First-principles data

According to vdW-DF-cx, Al5PAsSb3 (R3m) has an effective mass of electrons of 0.14 mₑ.
At the LDA level, K2AlGaS4 (C2) shows an effective mass of electrons of 0.32 mₑ.
At the HSE06 level, CdAg2GeS4 (I-4) ((001) in-plane biaxial strain of +2.25%) shows a minimum optical phonon frequency ω_min at the Γ point (imaginary modes negative) of 33.35 cm^-1.
According to HSE12s, WSi3C4 (Amm2) ((001) in-plane biaxial strain of -1.5%) has a computed energy gap of 0.00 eV.